RbScF2Cl2 [P4/mmm] by DFT (LDA) → bulk modulus B 53 GPa